{"compound": "As1 Ba1 F1 Zn1", "space_group": "P4/nmm", "system": "lithium-for-zinc substitution, growth conditions giving the lowest defect formation energy", "method": "r2SCAN with HSE06 band edges", "formation energy with the Fermi level at midgap [eV]": -0.09}
{"compound": "Ag2 Al2 Se1 Te3", "space_group": "C2", "system": "manganese-for-aluminum substitution, growth conditions giving the lowest defect formation energy", "method": "r2SCAN+rVV10 with HSE06 band edges", "remark": "further charges may be stable", "formation energy with the Fermi level at midgap [eV]": 0.24}
{"compound": "Ge2 K2 O7 Zr1", "space_group": "C2/c", "system": "aluminum-for-germanium substitution, growth conditions giving the lowest defect formation energy", "method": "r2SCAN with HSE06 band edges", "remark": "further charges may be stable", "formation energy with the Fermi level at midgap [eV]": 0.19}
{"compound": "BaTeO3 (barium tellurite)", "space_group": "P21/m", "system": "interstitial barium, growth conditions giving the lowest defect formation energy", "method": "r2SCAN with HSE06 band edges", "remark": "further charges may be stable", "formation energy with the Fermi level at midgap [eV]": 2.49}
{"compound": "scheelite-type barium molybdate", "space_group": "I41/a", "system": "lanthanum-for-barium substitution, growth conditions giving the lowest defect formation energy", "method": "r2SCAN with HSE06 band edges", "remark": "further charges may be stable", "formation energy with the Fermi level at midgap [eV]": -1.09}
{"compound": "In2MoO6", "space_group": "P42/mnm", "system": "Nb on Mo's site, in the growth that favours it most", "method": "r2SCAN with HSE06 band edges", "formation energy with the Fermi level at midgap [eV]": 1.03}
{"compound": "Bi6MgO8(SO4)2", "space_group": "C2", "system": "Gd on Bi's site, site 4c at 0.02 0 0.69, in the growth that favours it most", "method": "r2SCAN with HSE06 band edges", "remark": "further charges may be stable", "formation energy with the Fermi level at midgap [eV]": 0.33}
{"compound": "O2 Rb1 Sm1", "space_group": "R-3m", "system": "vanadium-for-samarium substitution, growth conditions giving the lowest defect formation energy", "method": "r2SCAN with HSE06 band edges", "remark": "further charges may be stable", "formation energy with the Fermi level at midgap [eV]": 1.92}
{"compound": "C18H18Br2N2", "space_group": "P21/c", "system": "phosphorus-for-nitrogen substitution, assuming phase equilibrium with the bulk decomposition products", "method": "r2SCAN+rVV10 with HSE06 band edges", "remark": "Its formation energy is below zero at every Fermi level, so either the crystal takes up this defect in bulk, or a competing phase that would limit it isn't listed", "formation energy with the Fermi level at midgap [eV]": -0.15}
{"compound": "Ba1 N2 Zr1", "space_group": "P4/nmm", "system": "interstitial zirconium, growth conditions giving the lowest defect formation energy", "method": "r2SCAN with HSE06 band edges", "remark": "further charges may be stable", "formation energy with the Fermi level at midgap [eV]": 0.17}
{"compound": "Hf3O3N2", "space_group": "Cm", "system": "Al on Hf's site, site 2a at 0.73 0 0.88, in the growth that favours it most", "method": "r2SCAN with HSE06 band edges", "formation energy with the Fermi level at midgap [eV]": 1.80}
{"compound": "Cd7 Mg1 O8", "space_group": "P3m1", "system": "praseodymium-for-cadmium substitution, 3d (0.5, 0.5, 0.99), growth limit minimizing the defect's ΔH_f", "method": "r2SCAN with HSE06 band edges", "remark": "further charges may be stable; Its formation energy is below zero at every Fermi level, so either the crystal takes up this defect in bulk, or a competing phase that would limit it isn't listed", "formation energy with the Fermi level at midgap [eV]": -1.15}
{"compound": "Ag1 Cu1 Hg1 Se4 Si1", "space_group": "I-4", "system": "manganese-for-copper substitution, growth conditions giving the lowest defect formation energy", "method": "r2SCAN with HSE06 band edges", "remark": "further charges may be stable", "formation energy with the Fermi level at midgap [eV]": 0.02}
{"compound": "tetragonal lanthanum niobate", "system": "fluorine-for-oxygen substitution, growth conditions giving the lowest defect formation energy", "method": "r2SCAN with HSE06 band edges", "remark": "further charges may be stable", "formation energy with the Fermi level at midgap [eV]": -0.18}
{"compound": "LaVO4 (lanthanum vanadate)", "space_group": "P21/c", "system": "interstitial vanadium, growth conditions giving the lowest defect formation energy", "method": "r2SCAN with HSE06 band edges", "formation energy with the Fermi level at midgap [eV]": 0.33}
{"compound": "HfZrO4 (HZO)", "space_group": "Cmmm", "system": "tantalum-for-zirconium substitution, growth conditions giving the lowest defect formation energy", "method": "r2SCAN with HSE06 band edges", "remark": "further charges may be stable", "formation energy with the Fermi level at midgap [eV]": -1.42}
{"compound": "Ba1 Ga1 Nd1 O4", "space_group": "P212121", "system": "vanadium-for-gallium substitution, growth conditions giving the lowest defect formation energy", "method": "r2SCAN with HSE06 band edges", "formation energy with the Fermi level at midgap [eV]": -0.01}
{"compound": "Sr5Ti2N6", "space_group": "C2/c", "system": "Nb on Ti's site, in the growth that favours it most", "method": "r2SCAN with HSE06 band edges", "remark": "further charges may be stable", "formation energy with the Fermi level at midgap [eV]": 0.39}
{"compound": "Ag10 O13 Si4", "space_group": "P-1", "system": "aluminum-for-silicon substitution, 2i site at (0.22, 0.58, 0.75), in equilibrium with the host's decomposition products", "method": "r2SCAN with HSE06 band edges", "remark": "further charges may be stable", "formation energy with the Fermi level at midgap [eV]": 0.91}
{"compound": "Ga1 N1 O1 Zn1", "space_group": "Pca21", "system": "holmium-for-zinc substitution, assuming phase equilibrium with the bulk decomposition products", "method": "r2SCAN with HSE06 band edges", "remark": "further charges may be stable", "formation energy with the Fermi level at midgap [eV]": 1.00}
{"compound": "Ba2 O3 Sr1", "space_group": "Immm", "system": "chromium-for-strontium substitution, growth conditions giving the lowest defect formation energy", "method": "r2SCAN with HSE06 band edges", "formation energy with the Fermi level at midgap [eV]": 0.33}
{"compound": "Ba3 O6 Y2", "space_group": "I4/mmm", "system": "potassium-for-barium substitution, Wyckoff position 4e (0, 0, 0.18), at the chemical potential limit most favorable to the defect", "method": "r2SCAN with HSE06 band edges", "formation energy with the Fermi level at midgap [eV]": -0.28}
{"compound": "NaTa3O8", "space_group": "Ibam", "system": "W on Ta's site, site 8j at 0.24 0.26 0, in the growth that favours it most", "method": "r2SCAN with HSE06 band edges", "formation energy with the Fermi level at midgap [eV]": -0.51}
{"compound": "Ge1 Mg6 O8", "space_group": "Fm-3m", "system": "aluminum-for-germanium substitution, growth conditions giving the lowest defect formation energy", "method": "r2SCAN with HSE06 band edges", "remark": "further charges may be stable", "formation energy with the Fermi level at midgap [eV]": 0.28}